Simulation summary

* Sc2InGaO6 (R3), ε_[11-20] = -0.75%, uniaxial: DFT-r2SCAN calculated bandgap 3.9 eV
* TaC (P-62m): DFT-PBEsol calculated bandgap 0.0 eV
* VCrCl4I2 (C2/m): DFT-HSE06 (remark: not the ground state) calculated bandgap 1.9 eV
* AgAlSe2 (P-4m2): DFT-HSE06 calculated bandgap 1.8 eV [experiment: AgAlSe2 (chalcopyrite, I-42d): band gap 2.55 eV]
* Cu3NiSe2S2 (Cmm2): optB88-vdW calculated bandgap 0.0 eV
* Mg4SiGe3P2As6 (P1): GLLB-SC calculated bandgap 2.1 eV
* SrMgZnF6 (P312): DFT-HSE06 calculated bandgap 7.7 eV
* Ti3Sb4 (I4/mmm): vdW-DF2 calculated bandgap 0.0 eV
* CoZrO3 (R-3): DFT-PBEsol calculated bandgap 0.0 eV
* Au9CuNi2 (Cmmm): DFT-r2SCAN calculated bandgap 0.0 eV
* BePb3S4 (I-42m): DFT-HSE06 calculated bandgap 0.8 eV
* La2TiN2Se2 (I4/mmm): HSE12 calculated bandgap 1.2 eV
* Cs2Mg2Zn6As3P3 (Fmm2), Fmm2-type order, 57% pairs of dissimilar atoms: DFT-HSE06 calculated bandgap 1.1 eV
* In3Al2PSb4 (C2), -3% equibiaxial strain in (001): DFT-HSE06 calculated bandgap 1.3 eV
* GeSe2 (I-42d), +2.4% equibiaxial strain in (001): TASK calculated bandgap 2.7 eV [experiment: unstrained GeSe2 (amorphous): optical gap 2.1 eV (298 K)]
* VPt2S2Se4 (P3m1), antiferromagnetic order between adjacent (0001) planes: HSE06+D3(BJ) calculated bandgap 0.0 eV